{"formula": "Cu2LiO2", "sg": "Pnma", "xc": "DFT-r2SCAN", "mean electron mass [electron masses]": 3.70}
{"formula": "CrFe3Ca4O10", "sg": "P21/c", "xc": "r2SCAN+U", "field gradient Vzz (Cr) [×10²¹ V/m²]": 4.48, "field gradient's asymmetry (Cr)": 0.27, "quadrupole coupling size (Cr) [MHz]": 16.2, "highest NQR line (Cr) [MHz]": 8.22}
{"formula": "C10H16Cu2I2NP", "sg": "P-1", "xc": "r2SCAN+rVV10", "energy of formation [eV per atom]": -0.13}
{"formula": "SnFe2Ba3O9", "sg": "P-3m1", "xc": "r2SCAN+U", "plasma frequency [eV]": 1.64, "rms Fermi velocity [×10⁵ m/s]": 2.65, "resistivity times mean free path [×10⁻¹⁶ Ω m²]": 60.0, "lowest plasma frequency [eV]": 1.63, "highest plasma frequency [eV]": 1.66, "resistivity times mean free path along best axis [×10⁻¹⁶ Ω m²]": 58.2}